According to HSE06 on r2SCAN geometries, an In atom (bonded to 6 O; 3.59 Å from the defect) at an O vacancy holding two H (charge 0; as two H on metals; the missing O was bonded to 2 In, 1 Ga and 1 Zn; nearest metals Ga at 1.8 Å, In at 2.2 Å, In at 2.3 Å, Zn at 2.3 Å and In at 3.6 Å) in InGaZnO4 quenched into the amorphous state at 270 K ps⁻¹ (remark: such values missed their lab check, which had only other elements; a learned potential made the glass) has a ¹¹⁵In quadrupolar coupling constant C_Q of 96 MHz.